Relaxed structures from a DFT study of Mg substituting for Co at the coincidence interface of Si-terminated CoSi2(111) with N-terminated WC-type TaN(0001)

They can include metastable forms and reference structures, such as a clean host or a free molecule. Learned potentials proposed many of the starting structures, and made any amorphous part.

A periodic cell (Co35N48Si70Ta36), relaxed in r2SCAN with the first 45 atoms held:
189
Lattice="9.3964 3.255 0 -7.5171 6.51 0 -0.7754 0.2275 25.0582" pbc="T T T"
Ta 1.243 6.477 20.294
Ta -1.62 7.061 20.345
Ta -4.402 7.584 20.32
Ta 0.317 9.251 20.282
Ta 0.34 1.654 20.4
Ta -2.516 2.176 20.389
Ta 5.021 3.206 20.403
Ta 2.19 3.766 20.399
Ta -0.641 4.386 20.411
Ta -3.502 4.877 20.402
Ta -6.312 5.417 20.385
Ta 4.037 5.917 20.4
N -1.221 1.073 21.616
N 5.325 4.849 21.649
N 1.466 8.096 21.562
N -2.223 3.815 21.657
N -5.101 4.271 21.656
N -0.349 6.086 21.668
N -5.903 7.038 21.727
N -1.121 8.677 21.718
N 3.455 2.626 21.77
N 0.604 3.313 21.799
N 2.375 5.402 21.755
N -3.159 6.54 21.75
Si 0.085 7.573 22.545
Si -4.241 7.507 22.83
Si 1.646 4.193 22.98
Si -0.588 0.895 23.198
Si -2.207 4.074 23.346
Si 5.314 4.475 23.313
Si 3.679 7.435 23.266
Co -2.213 6.383 23.612
Co -6.064 6.495 23.664
Co 6.92 2.899 23.793
Co 3.489 3.047 23.754
Co 1.75 6.306 23.801
Co -0.223 3.015 23.899
Co -4.011 3.235 24.411
Si -0.274 5.268 24.539
Si -4.089 5.486 24.519
Si 1.522 8.485 24.531
Si -2.158 1.924 24.7
Si 1.625 2.029 24.684
Si 3.479 5.184 24.723
Si -2.314 8.387 24.719
Si -5.218 6.024 0.995
Si -1.386 5.991 0.983
Si 2.338 6.004 1.035
Si 0.476 2.732 1.113
Si 4.202 2.751 1.094
Si 0.403 9.21 1.051
Si 6.072 5.868 1.449
Co -3.297 4.858 1.691
Co 0.454 4.915 1.781
Co 2.315 8.171 1.77
Co -1.396 1.588 1.906
Co 2.353 1.621 1.873
Co 4.157 4.873 1.932
Co -1.472 8.111 1.875
Si -1.393 3.81 2.627
Si -3.324 6.998 2.64
Si 0.444 7.062 2.605
Si 4.171 7.093 2.617
Si 0.485 0.532 2.66
Si 6.077 3.731 2.694
Si 2.285 3.785 2.655
Si -3.3 4.824 4.091
Si 0.444 4.84 4.122
Si 2.319 8.109 4.125
Si -1.438 1.552 4.208
Si 2.323 1.572 4.178
Si 4.184 4.817 4.212
Si -1.465 8.07 4.176
Co -1.417 3.734 4.914
Co 2.3 3.732 4.946
Co -3.341 6.961 4.936
Co 0.437 7.004 4.892
Co 4.213 7.021 4.9
Co 0.452 0.493 4.969
Co 6.057 3.724 4.963
Si 2.325 5.929 5.632
Si 4.18 2.619 5.729
Si -1.446 5.904 5.669
Si 6.083 5.909 5.689
Si 0.439 9.164 5.682
Si 0.445 2.643 5.771
Si -5.212 5.895 5.763
Si -1.442 3.666 7.199
Si 2.345 3.681 7.216
Si 6.043 3.678 7.24
Si -3.379 6.939 7.237
Si 0.401 6.99 7.171
Si 4.243 6.968 7.198
Si 0.447 0.461 7.264
Co 2.348 5.897 7.904
Co -1.524 5.838 7.981
Co 6.114 5.849 8.002
Co 0.42 9.134 7.973
Co 4.159 2.579 8.069
Co -5.236 5.838 8.127
Co 0.487 2.636 8.179
Si 0.43 4.871 8.464
Si 4.211 4.777 8.736
Si -1.421 1.502 8.82
Si -1.47 7.993 8.773
Si 2.249 8.006 8.817
Si 2.369 1.451 8.941
Si -3.39 4.707 8.872
Si 2.299 5.774 10.135
Si -1.504 5.618 10.24
Si 6.205 5.762 10.247
Si 0.318 9.109 10.18
Si 0.525 2.208 10.387
Si 4.22 2.556 10.355
Si -5.312 5.697 10.413
Co 0.506 4.454 10.589
Co 4.303 4.804 11.002
Co -1.372 7.886 11.062
Co 1.951 7.86 11.14
Co -1.422 1.36 11.2
Co -3.472 4.508 11.304
Co 2.408 1.357 11.409
Si -3.209 6.734 11.623
Si 0.258 6.374 11.688
Si 6.052 3.631 11.957
Si 2.398 3.854 11.97
Si -0.837 3.432 12.063
Si 3.515 6.588 12.062
Si -7.415 6.561 12.249
N -1.194 1.054 13.149
N -2.157 3.816 13.139
N 5.301 4.79 13.142
N 1.626 8.251 13.148
N -1.274 8.769 13.1
N 3.257 2.785 13.171
N -5.012 4.277 13.215
N 2.525 5.46 13.205
N -6.031 7.095 13.156
N 0.515 3.309 13.274
N -0.268 6.036 13.292
N -3.149 6.535 13.301
Ta -2.52 2.167 14.492
Ta 4.937 3.237 14.519
Ta -3.444 4.87 14.512
Ta -6.229 5.426 14.55
Ta -1.582 7.106 14.513
Ta -4.455 7.622 14.504
Ta 0.293 9.232 14.517
Ta 0.29 1.677 14.58
Ta 2.123 3.837 14.606
Ta -0.649 4.421 14.599
Ta 4.103 5.924 14.59
Ta 1.273 6.565 14.557
N -1.276 1.105 16.011
N 3.402 2.72 16.015
N -2.215 3.805 16.013
N -5.01 4.334 16.02
N 5.32 4.869 16.019
N 2.501 5.439 16.044
N -0.323 6.008 16.02
N -3.157 6.519 15.986
N -5.968 7.069 16.019
N 1.567 8.16 16.01
N -1.28 8.697 15.995
N 0.592 3.28 16.06
Ta 1.24 6.522 17.444
Ta -1.592 7.063 17.435
Ta -4.406 7.598 17.439
Ta 0.296 9.238 17.425
Ta 0.292 1.64 17.472
Ta -2.523 2.18 17.459
Ta 4.993 3.259 17.454
Ta 2.174 3.804 17.483
Ta -0.654 4.354 17.481
Ta -3.465 4.886 17.458
Ta -6.275 5.431 17.452
Ta 4.064 5.967 17.478
N 1.554 8.142 18.844
N -1.259 1.11 18.881
N 3.438 2.712 18.896
N 0.609 3.273 18.921
N -2.216 3.812 18.918
N -5.042 4.334 18.91
N 5.314 4.869 18.912
N 2.493 5.41 18.891
N -0.343 5.984 18.871
N -3.159 6.503 18.877
N -5.976 7.051 18.892
N -1.27 8.683 18.863

A periodic cell (Co34MgN48Si70Ta36), relaxed in r2SCAN with the first 45 atoms held:
189
Lattice="9.3964 3.255 0 -7.5171 6.51 0 -0.7754 0.2275 25.0582" pbc="T T T"
Ta 1.243 6.477 20.294
Ta -1.62 7.061 20.345
Ta -4.402 7.584 20.32
Ta 0.317 9.251 20.282
Ta 0.34 1.654 20.4
Ta -2.516 2.176 20.389
Ta 5.021 3.206 20.403
Ta 2.19 3.766 20.399
Ta -0.641 4.386 20.411
Ta -3.502 4.877 20.402
Ta -6.312 5.417 20.385
Ta 4.037 5.917 20.4
N -1.221 1.073 21.616
N 5.325 4.849 21.649
N 1.466 8.096 21.562
N -2.223 3.815 21.657
N -5.101 4.271 21.656
N -0.349 6.086 21.668
N -5.903 7.038 21.727
N -1.121 8.677 21.718
N 3.455 2.626 21.77
N 0.604 3.313 21.799
N 2.375 5.402 21.755
N -3.159 6.54 21.75
Si 0.085 7.573 22.545
Si -4.241 7.507 22.83
Si 1.646 4.193 22.98
Si -0.588 0.895 23.198
Si -2.207 4.074 23.346
Si 5.314 4.475 23.313
Si 3.679 7.435 23.266
Co -2.213 6.383 23.612
Co -6.064 6.495 23.664
Co 6.92 2.899 23.793
Co 3.489 3.047 23.754
Co 1.75 6.306 23.801
Co -0.223 3.015 23.899
Co -4.011 3.235 24.411
Si -0.274 5.268 24.539
Si -4.089 5.486 24.519
Si 1.522 8.485 24.531
Si -2.158 1.924 24.7
Si 1.625 2.029 24.684
Si 3.479 5.184 24.723
Si -2.314 8.387 24.719
Si -5.211 6.046 0.986
Si -1.38 6.006 0.977
Si 2.349 6.023 1.027
Si 0.418 9.23 1.043
Si 0.48 2.756 1.103
Si 4.216 2.77 1.089
Si 6.079 5.902 1.449
Co -3.296 4.888 1.683
Co 0.465 4.938 1.769
Co 2.329 8.188 1.754
Co -1.392 1.614 1.884
Co 2.362 1.652 1.854
Co 4.171 4.898 1.921
Co -1.451 8.131 1.863
Si 0.496 0.559 2.614
Si -1.386 3.842 2.591
Si 2.3 3.817 2.629
Si -3.311 7.034 2.614
Si 0.464 7.087 2.585
Si 4.182 7.115 2.622
Si 6.091 3.758 2.67
Si 2.347 1.637 4.148
Si -3.296 4.884 4.069
Si 0.472 4.899 4.097
Si 2.354 8.148 4.095
Si -1.41 1.604 4.172
Si 4.213 4.893 4.195
Si -1.429 8.127 4.155
Co 0.487 0.525 4.9
Co -1.412 3.796 4.856
Co 2.336 3.809 4.915
Co 6.083 3.787 4.93
Co -3.318 7.035 4.901
Co 0.49 7.065 4.869
Co 4.23 7.079 4.915
Si 0.471 2.699 5.64
Si -1.398 5.969 5.574
Si 0.466 9.223 5.644
Si 4.208 2.706 5.697
Si -5.178 5.96 5.739
Si 2.348 5.981 5.683
Si 6.108 5.965 5.667
Si -1.35 3.758 7.116
Si 0.481 0.489 7.168
Si 2.36 3.798 7.183
Si 6.076 3.776 7.193
Si 4.202 7.011 7.201
Si -3.292 7.069 7.161
Si 0.503 7.075 7.155
Co -1.362 5.985 7.845
Co 0.509 2.648 7.944
Co 0.464 9.233 7.931
Co 4.207 2.7 8.05
Co 2.342 5.943 8.019
Co 6.148 5.922 7.986
Co -5.181 5.935 8.15
Si -3.207 4.849 8.351
Si 0.45 4.849 8.649
Si -1.379 1.623 8.729
Si 2.407 1.594 8.702
Si -1.407 8.16 8.704
Si 4.211 4.877 8.79
Si 2.246 8.081 8.772
Si 0.76 2.628 10.103
Si -1.528 6.056 10.063
Si -3.341 2.72 10.249
Si 0.327 9.409 10.159
Si 2.182 5.857 10.324
Si 4.102 2.746 10.363
Co -3.75 5.184 10.385
Si -5.7 6.145 10.371
Co 0.166 4.624 10.872
Co 4.184 4.965 11.072
Co 1.882 8.062 11.081
Co -1.371 8.189 11.059
Co 2.281 1.591 11.517
Si -2.214 4.318 11.559
Si -3.289 6.958 11.602
Si 4.1 7.249 11.564
Si 0.166 6.67 11.733
Si 5.927 3.717 11.976
Mg -0.762 2.528 12.061
Si 2.177 3.965 12.174
Si -7.484 6.484 12.402
N -1.304 8.788 13.117
N -1.202 0.988 13.156
N 3.246 2.777 13.205
N -2.159 3.815 13.206
N 5.309 4.811 13.187
N -6.055 7.093 13.172
N 1.568 8.182 13.188
N 0.672 3.35 13.284
N -5.055 4.3 13.252
N 2.443 5.338 13.315
N -0.293 6.046 13.268
N -3.146 6.537 13.258
Ta -2.524 2.166 14.527
Ta 4.936 3.23 14.537
Ta -3.47 4.882 14.523
Ta 4.059 5.933 14.53
Ta -1.6 7.086 14.521
Ta -4.453 7.602 14.522
Ta 0.298 1.67 14.617
Ta -0.634 4.386 14.563
Ta -6.252 5.405 14.574
Ta 1.268 6.534 14.558
Ta 0.266 9.22 14.555
Ta 2.147 3.796 14.7
N -1.281 1.096 16.031
N -2.219 3.797 16.009
N -5.025 4.324 16.017
N 5.306 4.874 16.014
N -0.33 5.985 16.019
N -3.163 6.513 15.997
N -5.976 7.061 16.037
N 1.552 8.148 16.025
N -1.287 8.685 16.009
N 3.419 2.693 16.059
N 0.586 3.268 16.087
N 2.498 5.435 16.069
Ta 1.233 6.513 17.45
Ta -1.594 7.052 17.439
Ta 0.291 9.23 17.439
Ta 0.287 1.634 17.488
Ta -2.53 2.177 17.464
Ta 4.993 3.254 17.464
Ta 2.173 3.797 17.509
Ta -0.66 4.349 17.479
Ta -3.469 4.877 17.458
Ta -6.281 5.422 17.46
Ta 4.059 5.963 17.473
Ta -4.407 7.587 17.453
N 1.55 8.138 18.85
N -1.263 1.108 18.887
N 3.44 2.706 18.906
N 0.603 3.271 18.929
N -2.219 3.81 18.92
N -5.044 4.329 18.911
N 5.311 4.868 18.915
N 2.494 5.41 18.897
N -0.346 5.978 18.874
N -3.159 6.496 18.881
N -5.979 7.045 18.899
N -1.273 8.677 18.869

A periodic cell (Co34MgN48Si70Ta36), relaxed in r2SCAN with the first 45 atoms held:
189
Lattice="9.3964 3.255 0 -7.5171 6.51 0 -0.7754 0.2275 25.0582" pbc="T T T"
Ta 1.243 6.477 20.294
Ta -1.62 7.061 20.345
Ta -4.402 7.584 20.32
Ta 0.317 9.251 20.282
Ta 0.34 1.654 20.4
Ta -2.516 2.176 20.389
Ta 5.021 3.206 20.403
Ta 2.19 3.766 20.399
Ta -0.641 4.386 20.411
Ta -3.502 4.877 20.402
Ta -6.312 5.417 20.385
Ta 4.037 5.917 20.4
N -1.221 1.073 21.616
N 5.325 4.849 21.649
N 1.466 8.096 21.562
N -2.223 3.815 21.657
N -5.101 4.271 21.656
N -0.349 6.086 21.668
N -5.903 7.038 21.727
N -1.121 8.677 21.718
N 3.455 2.626 21.77
N 0.604 3.313 21.799
N 2.375 5.402 21.755
N -3.159 6.54 21.75
Si 0.085 7.573 22.545
Si -4.241 7.507 22.83
Si 1.646 4.193 22.98
Si -0.588 0.895 23.198
Si -2.207 4.074 23.346
Si 5.314 4.475 23.313
Si 3.679 7.435 23.266
Co -2.213 6.383 23.612
Co -6.064 6.495 23.664
Co 6.92 2.899 23.793
Co 3.489 3.047 23.754
Co 1.75 6.306 23.801
Co -0.223 3.015 23.899
Co -4.011 3.235 24.411
Si -0.274 5.268 24.539
Si -4.089 5.486 24.519
Si 1.522 8.485 24.531
Si -2.158 1.924 24.7
Si 1.625 2.029 24.684
Si 3.479 5.184 24.723
Si -2.314 8.387 24.719
Si -1.373 6.015 0.976
Si 2.354 6.048 1.026
Si -5.207 6.059 0.989
Si 0.416 9.245 1.04
Si 0.492 2.773 1.102
Si 4.218 2.781 1.088
Si 6.095 5.92 1.453
Co -3.284 4.899 1.685
Co 0.478 4.959 1.771
Co 2.322 8.219 1.757
Co -1.376 1.63 1.885
Co 2.37 1.664 1.866
Co 4.181 4.917 1.908
Co -1.449 8.138 1.864
Si 0.505 0.585 2.647
Si 2.309 3.836 2.632
Si 6.101 3.768 2.644
Si -1.366 3.861 2.593
Si -3.303 7.048 2.622
Si 0.469 7.107 2.606
Si 4.181 7.143 2.601
Si -3.278 4.915 4.06
Si 0.493 4.942 4.096
Si 2.345 8.204 4.095
Si -1.378 1.643 4.17
Si 2.364 1.666 4.163
Si 4.212 4.926 4.175
Si -1.401 8.136 4.158
Co -1.373 3.848 4.861
Co 6.105 3.808 4.889
Co 2.34 3.851 4.921
Co -3.287 7.041 4.914
Co 0.511 7.09 4.911
Co 4.21 7.137 4.875
Co 0.498 0.581 4.962
Si -3.282 2.761 5.496
Si 4.222 2.719 5.641
Si 0.491 2.749 5.699
Si -1.37 6.004 5.665
Si 2.366 6.019 5.71
Si 0.488 9.253 5.664
Si -5.167 6.013 5.752
Si 6.135 3.731 7.136
Si -1.287 3.852 7.134
Si 4.232 7.117 7.138
Si 0.503 0.576 7.246
Si 2.333 3.831 7.179
Si -3.26 7.071 7.184
Si 0.548 7.104 7.199
Co -3.194 2.718 7.718
Co 4.183 2.684 7.953
Co -1.303 6.03 8
Co 0.476 9.264 7.978
Co 0.521 2.765 8.074
Co 2.438 5.993 8.101
Co -5.136 5.98 8.169
Si 4.371 4.877 8.334
Si -3.175 4.851 8.359
Si -1.414 1.695 8.703
Si 2.342 1.654 8.84
Si 0.502 4.933 8.808
Si -1.438 8.206 8.768
Si 2.288 8.22 8.821
Si -3.426 2.823 9.985
Si 4.056 2.79 10.228
Si 0.302 9.398 10.22
Si 0.444 2.626 10.309
Si -1.495 6.078 10.283
Si 2.086 6.242 10.305
Co -3.619 5.053 10.435
Si -5.521 6.187 10.431
Co 3.961 5.098 10.455
Co -1.56 1.813 10.993
Co -1.574 8.382 11.089
Co 1.994 8.276 11.201
Co 2.313 1.729 11.45
Si 5.861 4.176 11.492
Si 4.128 7.238 11.537
Si -2.004 3.994 11.578
Si -3.348 6.936 11.622
Si 0.145 0.634 11.998
Mg 0.744 4.71 11.998
Si 0.034 7.504 12.317
Si 3.559 4.369 12.422
N -1.204 1.09 13.116
N 5.264 4.72 13.125
N -1.207 8.574 13.148
N 3.342 2.8 13.172
N -5.056 4.253 13.238
N -0.263 6.043 13.232
N -6.062 7.155 13.175
N 1.494 8.099 13.175
N -2.227 3.841 13.268
N 2.465 5.355 13.304
N -3.159 6.53 13.277
N 0.584 3.3 13.406
Ta -2.53 2.159 14.504
Ta -3.502 4.886 14.526
Ta -6.297 5.422 14.494
Ta -4.446 7.619 14.517
Ta 0.293 9.247 14.521
Ta 0.269 1.686 14.59
Ta 5.012 3.183 14.551
Ta -0.667 4.361 14.582
Ta 4.063 5.951 14.592
Ta 1.275 6.496 14.613
Ta -1.605 7.038 14.575
Ta 2.134 3.776 14.662
N -1.29 1.101 16.02
N 3.426 2.695 16.044
N -2.23 3.791 16.017
N -5.047 4.332 16.008
N 5.312 4.857 16.021
N -3.178 6.508 16.007
N -5.983 7.053 16.013
N 1.553 8.146 16.009
N -1.271 8.67 16.02
N 0.583 3.266 16.091
N 2.499 5.412 16.078
N -0.33 5.971 16.052
Ta -6.286 5.423 17.444
Ta -4.414 7.583 17.445
Ta 0.293 9.228 17.432
Ta 0.285 1.629 17.479
Ta -2.532 2.172 17.461
Ta 4.994 3.248 17.465
Ta 2.173 3.788 17.503
Ta -0.663 4.341 17.488
Ta -3.478 4.874 17.461
Ta 4.058 5.957 17.482
Ta 1.234 6.507 17.46
Ta -1.596 7.047 17.454
N 1.552 8.138 18.849
N -1.264 1.105 18.884
N 3.44 2.703 18.904
N 0.604 3.267 18.928
N -2.224 3.807 18.921
N -5.049 4.331 18.911
N 5.311 4.864 18.918
N 2.494 5.404 18.9
N -0.346 5.974 18.881
N -3.164 6.494 18.883
N -5.981 7.043 18.895
N -1.27 8.675 18.871

A periodic cell (Co35N48Si70Ta36), relaxed in r2SCAN with the first 45 atoms held:
189
Lattice="9.3964 3.255 0 -7.5171 6.51 0 -0.7754 0.2275 25.0582" pbc="T T T"
Ta 1.243 6.477 20.294
Ta -1.62 7.061 20.345
Ta -4.402 7.584 20.32
Ta 0.317 9.251 20.282
Ta 0.34 1.654 20.4
Ta -2.516 2.176 20.389
Ta 5.021 3.206 20.403
Ta 2.19 3.766 20.399
Ta -0.641 4.386 20.411
Ta -3.502 4.877 20.402
Ta -6.312 5.417 20.385
Ta 4.037 5.917 20.4
N -1.221 1.073 21.616
N 5.325 4.849 21.649
N 1.466 8.096 21.562
N -2.223 3.815 21.657
N -5.101 4.271 21.656
N -0.349 6.086 21.668
N -5.903 7.038 21.727
N -1.121 8.677 21.718
N 3.455 2.626 21.77
N 0.604 3.313 21.799
N 2.375 5.402 21.755
N -3.159 6.54 21.75
Si 0.085 7.573 22.545
Si -4.241 7.507 22.83
Si 1.646 4.193 22.98
Si -0.588 0.895 23.198
Si -2.207 4.074 23.346
Si 5.314 4.475 23.313
Si 3.679 7.435 23.266
Co -2.213 6.383 23.612
Co -6.064 6.495 23.664
Co 6.92 2.899 23.793
Co 3.489 3.047 23.754
Co 1.75 6.306 23.801
Co -0.223 3.015 23.899
Co -4.011 3.235 24.411
Si -0.274 5.268 24.539
Si -4.089 5.486 24.519
Si 1.522 8.485 24.531
Si -2.158 1.924 24.7
Si 1.625 2.029 24.684
Si 3.479 5.184 24.723
Si -2.314 8.387 24.719
Si -5.223 6.043 0.996
Si -1.388 6.002 0.984
Si 2.34 6.031 1.031
Si 0.403 9.231 1.046
Si 0.48 2.759 1.109
Si 4.207 2.764 1.094
Si 6.066 5.896 1.454
Co -3.306 4.878 1.692
Co 0.462 4.943 1.783
Co 2.304 8.2 1.772
Co -1.394 1.616 1.891
Co 2.355 1.646 1.877
Co 4.156 4.891 1.923
Co -1.462 8.121 1.877
Si -1.388 3.841 2.609
Si -3.32 7.022 2.636
Si 0.45 7.084 2.641
Si 4.155 7.114 2.625
Si 0.484 0.565 2.662
Si 2.287 3.812 2.662
Si 6.084 3.75 2.659
Si -3.321 4.873 4.077
Si 0.458 4.903 4.117
Si 2.298 8.163 4.119
Si -1.407 1.607 4.184
Si 2.335 1.626 4.181
Si 4.168 4.879 4.195
Si -1.431 8.092 4.178
Co -1.407 3.813 4.885
Co 6.073 3.769 4.907
Co -3.313 6.991 4.93
Co 4.152 7.083 4.914
Co 0.466 0.542 4.979
Co 2.298 3.807 4.964
Co 0.467 7.038 4.97
Si 6.079 5.977 5.5
Si 0.448 2.701 5.745
Si 4.189 2.671 5.66
Si -1.413 5.957 5.734
Si 0.459 9.211 5.692
Si -5.205 5.965 5.769
Si 2.306 5.955 5.781
Si 6.09 3.652 7.165
Si -1.337 3.782 7.167
Si 2.276 3.765 7.232
Si -3.309 7.015 7.204
Si 4.125 7.042 7.189
Si 0.464 0.521 7.281
Si 0.473 7.012 7.276
Co 6.13 5.878 7.715
Co 4.143 2.611 7.963
Co 0.443 9.186 8.001
Co 0.459 2.712 8.129
Co -1.414 5.953 8.126
Co -5.172 5.936 8.181
Co 2.329 5.911 8.244
Si -3.282 4.726 8.317
Si 4.294 4.799 8.378
Si -1.458 1.629 8.731
Si -1.478 8.161 8.817
Si 2.283 1.641 8.916
Si 2.26 8.137 8.886
Si 0.41 4.835 8.965
Si -3.415 2.793 9.992
Si 4.059 2.792 10.231
Si 0.324 9.319 10.229
Si 0.399 2.741 10.443
Co -3.464 5.058 10.415
Si -5.469 6.146 10.432
Si -1.346 6.087 10.4
Co 3.946 5.132 10.481
Si 1.946 6.078 10.548
Co -1.6 1.713 11.028
Co 2.056 8.261 11.21
Co -1.562 8.406 11.15
Co 2.357 1.689 11.46
Si 5.796 4.187 11.538
Si 4.189 7.247 11.538
Si -1.926 3.913 11.605
Co 0.203 4.7 11.617
Si -3.297 6.936 11.629
Si 0.189 0.645 11.971
Si 0.103 7.469 12.268
Si 3.45 4.395 12.398
N -1.192 1.085 13.09
N -1.181 8.579 13.147
N 3.345 2.827 13.171
N -5.028 4.27 13.243
N 5.248 4.742 13.152
N -0.227 6.037 13.205
N -6.036 7.162 13.167
N 1.516 8.108 13.177
N 0.609 3.389 13.297
N -2.254 3.828 13.276
N -3.156 6.533 13.282
N 2.515 5.41 13.374
Ta 0.274 1.711 14.543
Ta -2.521 2.161 14.505
Ta 5.016 3.194 14.544
Ta -0.655 4.376 14.533
Ta -3.488 4.898 14.533
Ta -6.284 5.439 14.492
Ta -4.441 7.635 14.51
Ta 0.306 9.254 14.507
Ta 2.132 3.798 14.642
Ta 4.083 5.965 14.605
Ta 1.29 6.502 14.604
Ta -1.593 7.045 14.556
N -1.276 1.108 16.005
N 3.429 2.706 16.035
N -2.22 3.797 16.009
N -5.038 4.346 16.014
N 5.321 4.861 16.023
N -0.324 5.973 16.035
N -3.169 6.519 16.004
N -5.979 7.069 15.998
N 1.561 8.156 16.004
N -1.263 8.674 16.008
N 0.582 3.278 16.059
N 2.505 5.42 16.079
Ta -6.282 5.431 17.44
Ta -1.59 7.052 17.445
Ta -4.41 7.591 17.44
Ta 0.299 9.234 17.425
Ta 0.29 1.637 17.462
Ta -2.525 2.177 17.457
Ta 4.998 3.252 17.461
Ta 2.176 3.794 17.494
Ta -0.658 4.346 17.474
Ta -3.472 4.88 17.46
Ta 4.064 5.964 17.485
Ta 1.238 6.514 17.455
N 1.554 8.142 18.846
N -1.259 1.108 18.879
N 3.441 2.707 18.901
N 0.606 3.269 18.922
N -2.219 3.81 18.918
N -5.047 4.336 18.91
N 5.314 4.867 18.917
N 2.495 5.406 18.899
N -0.344 5.976 18.876
N -3.161 6.498 18.881
N -5.98 7.049 18.891
N -1.266 8.678 18.867

A slab (Co34MgN48Si70Ta36), relaxed in r2SCAN with the first 45 atoms held:
189
Lattice="9.3964 3.255 0 -7.5171 6.51 0 0 0 36.38" pbc="T T F"
Ta 7.834 2.741 13.385
Ta 1.243 6.477 13.397
Ta -1.62 7.061 13.447
Ta -4.402 7.584 13.423
Ta 0.34 1.654 13.502
Ta 5.021 3.206 13.506
Ta 2.19 3.766 13.502
Ta -0.641 4.386 13.514
Ta -3.502 4.877 13.504
Ta 6.88 5.431 13.491
Ta 4.037 5.917 13.502
Ta 3.084 8.672 13.487
N -1.221 1.073 14.719
N 1.466 8.096 14.665
N -2.223 3.815 14.759
N 5.325 4.849 14.752
N -0.349 6.086 14.77
N -5.903 7.038 14.83
N 4.295 7.526 14.759
N -1.121 8.677 14.821
N 3.455 2.626 14.873
N 0.604 3.313 14.901
N 2.375 5.402 14.858
N -3.159 6.54 14.853
Si 0.085 7.573 15.648
Si -4.241 7.507 15.932
Si 1.646 4.193 16.083
Si -0.588 0.895 16.301
Si -2.207 4.074 16.448
Si 5.314 4.475 16.415
Si 3.679 7.435 16.369
Co -2.213 6.383 16.715
Co -6.064 6.495 16.767
Co 6.92 2.899 16.895
Co 3.489 3.047 16.857
Co 1.75 6.306 16.904
Co -0.223 3.015 17.001
Co 5.385 6.49 17.513
Si -0.274 5.268 17.642
Si -4.089 5.486 17.621
Si 1.522 8.485 17.634
Si -2.158 1.924 17.802
Si 5.203 1.877 17.822
Si 1.625 2.029 17.787
Si 3.479 5.184 17.825
Mg 0.924 4.874 5.216
N 0.62 3.321 6.434
N 2.426 5.399 6.428
N -0.282 5.92 6.42
N 1.533 0.579 6.508
N -1.252 1.121 6.508
N 3.413 2.723 6.52
N -2.196 3.807 6.527
N 5.27 4.888 6.518
N -3.12 6.498 6.507
N 4.337 7.57 6.513
N 1.541 8.12 6.505
N -1.258 8.646 6.498
Ta 0.304 1.672 7.598
Ta 7.82 2.745 7.559
Ta 5.019 3.227 7.574
Ta 2.211 3.763 7.641
Ta -0.687 4.32 7.643
Ta -3.497 4.862 7.582
Ta 6.842 5.412 7.587
Ta -6.279 5.455 7.571
Ta 4.011 5.947 7.602
Ta 1.246 6.553 7.624
Ta -1.55 7.015 7.578
Ta -4.379 7.567 7.573
N 1.546 0.535 9.146
N 6.239 2.17 9.136
N 0.608 3.245 9.137
N 8.125 4.342 9.146
N 2.5 5.418 9.129
N -0.34 5.965 9.119
N -3.158 6.503 9.144
N 1.552 8.135 9.139
N 3.43 2.707 9.157
N -2.214 3.793 9.166
N 5.313 4.88 9.158
N 4.373 7.587 9.154
Ta 7.813 2.713 10.537
Ta 1.235 6.502 10.543
Ta -1.59 7.049 10.545
Ta 3.111 1.078 10.554
Ta 0.296 1.626 10.567
Ta 4.996 3.253 10.567
Ta 2.177 3.791 10.573
Ta -0.647 4.337 10.578
Ta -3.467 4.874 10.576
Ta 6.874 5.426 10.578
Ta 4.06 5.959 10.575
Ta 3.115 8.672 10.558
N 1.54 0.534 12.001
N -1.255 1.105 11.99
N 6.249 2.164 11.976
N 3.44 2.707 12.006
N 0.612 3.266 12.024
N -2.215 3.807 12.029
N 5.311 4.867 12.024
N 2.491 5.401 11.996
N -0.343 5.972 11.979
N -3.157 6.495 11.991
N 4.35 7.582 12.019
N 1.551 8.131 11.953
Si -2.168 6.252 19.15
Si 7.144 2.968 19.211
Si -5.998 6.29 19.153
Si 1.559 6.273 19.193
Si -0.303 3.006 19.267
Si 3.428 3.012 19.251
Si 5.28 6.149 19.615
Co -4.084 5.132 19.863
Co 1.536 8.441 19.933
Co 1.575 1.894 20.032
Co 5.276 1.871 20.039
Co -0.323 5.188 19.951
Co 3.377 5.14 20.095
Co 7.215 5.126 20.057
Si -0.296 0.814 20.799
Si 5.302 4.01 20.846
Si -2.174 4.093 20.78
Si 1.506 4.062 20.811
Si -4.098 7.284 20.793
Si -0.328 7.337 20.775
Si 3.385 7.363 20.787
Si 1.555 1.896 22.338
Si 5.303 1.886 22.345
Si -4.092 5.145 22.261
Si -0.332 5.167 22.293
Si 1.541 8.423 22.29
Si 3.414 5.145 22.377
Si 7.182 5.147 22.36
Co -0.331 0.816 23.094
Co -2.214 4.078 23.062
Co 1.529 4.069 23.099
Co 5.298 4.059 23.113
Co -4.088 7.29 23.084
Co -0.321 7.326 23.071
Co 3.42 7.339 23.075
Si -5.976 6.238 23.848
Si -2.202 6.235 23.85
Si 5.301 6.246 23.842
Si -0.344 2.984 23.862
Si 3.414 2.962 23.852
Si 7.189 2.979 23.853
Si 1.548 6.244 23.858
Si -0.335 0.826 25.4
Si -2.221 4.069 25.36
Si 1.547 4.055 25.383
Si 5.305 4.062 25.403
Si -4.075 7.31 25.394
Si -0.321 7.328 25.367
Si 3.413 7.314 25.389
Co -5.969 6.236 26.143
Co 5.308 6.238 26.146
Co -0.344 3.004 26.174
Co 3.42 2.975 26.153
Co 7.188 2.974 26.154
Co -2.181 6.23 26.166
Co 1.532 6.216 26.171
Si 1.54 1.884 26.925
Si 5.301 1.9 26.924
Si -0.329 5.147 26.937
Si 3.437 5.148 26.92
Si 7.18 5.139 26.922
Si -4.091 5.158 26.913
Si 1.561 8.402 26.92
Si 3.437 2.968 28.444
Si 7.19 2.989 28.445
Si -5.968 6.233 28.447
Si -2.165 6.225 28.449
Si 5.295 6.229 28.441
Si -0.346 3.025 28.459
Si 1.519 6.197 28.454
Co -2.185 1.903 29.217
Co 1.484 1.91 29.217
Co 5.306 1.86 29.219
Co -4.037 5.194 29.207
Co 3.404 5.162 29.215
Co 1.565 8.336 29.213
Si 3.499 7.347 29.846
Si -0.34 0.732 29.853
Si -2.318 4.001 29.87
Si 1.653 3.999 29.87
Si 5.306 4.061 29.857
Si -4.15 7.362 29.852
Si -0.326 7.441 29.874
